DFT results

Calculations on MoO3-II [P21/m] (-1% biaxial strain in the (001) plane) with r2SCAN+rVV10 yield a longest Mo bond length in the first coordination shell of 1.929 Å and an out-of-plane strain ε_⊥ for the (001) orientation of 1.458 %.